Calculated properties

Formula & Symmetry & Functional & Average self-force constant of B [N/m] & Average self-force constant of O [N/m] \\
\hline
B8O & Cm & r²SCAN & 397 & 474 \\